According to r2SCAN, In₄HfO₈ (No. 12) has a me* of 0.29 m_e.

According to PBEsol, BaGe2O3 (Imma) has a me* of 0.36 m_e.

At the r2SCAN level, Pb3CdSe2Te2 (R3m) shows a me* of 0.57 m_e.

According to HSE06, In5Al2P4As3 (R3m) has a me* of 0.09 m_e.

According to r2SCAN, LiCd₂InTe₃Se (No. 8) has a me* of 0.16 m_e.

At the r2SCAN+D3(BJ)-ATM level, LaLu3Te4F4 (Imm2) shows a me* of 0.29 m_e.

According to MS-B86bl, ZrPtO4 (I41md) has a me* of 1.19 m_e.

At the r2SCAN+D3(BJ)-ATM level, Rb₂NbSeI₂Br₃ (No. 42) (remark: doubtful) shows a me* of 1.30 m_e.

According to PBEsol, Sc₄GaN₅ (No. 166) (remark: doubtful: the gap is so narrow that the bands may be inverted) has a me* of 0.29 m_e.

At the rMGGAC level, Na₂LiSbSe₄ (No. 82) shows a me* of 0.82 m_e.

According to r2SCAN+D3(BJ), Sr₄Br₃Cl₅ (No. 6) has a me* of 0.40 m_e.

At the r2SCAN+D3(BJ)-ATM level, Na2PdO2 (Cmc21) (remark: doubtful) shows a me* of 1.45 m_e.

At the r2SCAN level, GaBF4 (I-42m) shows a me* of 0.86 m_e.

According to PBEsol, LiZrPdIn (No. 216) has a me* of 0.90 m_e.

According to PBEsol, NaPbCl₃ (No. 6) has a me* of 0.70 m_e.

At the PBEsol level, Rb₂P₃N₃ (No. 69) (remark: doubtful: the gap is so narrow that the bands may be inverted) shows a me* of 0.15 m_e.

At the r2SCAN level, Mg3ZnSe4 (I-42m) shows a me* of 0.20 m_e.

According to PBEsol, Ba₄PBiO (No. 107) has a me* of 0.18 m_e.

According to r2SCAN, Lu₂GaAl₂N₅ (No. 119) has a me* of 0.28 m_e.

At the PBEsol level, SrAg2S2 (P-3m1) shows a me* of 0.14 m_e.

According to mBJ, zinc germanium dinitride (ZnGeN₂) (No. 166) has a me* of 0.37 m_e.

According to r2SCAN, CuAl₃As₂Te₂ (No. 115) has a me* of 0.38 m_e.

According to r2SCAN, Ca5SSe4 (Immm) (remark: doubtful) has a me* of 0.40 m_e.

At the LDA level, CuAl2AsS2 (I-4m2) shows a me* of 0.30 m_e.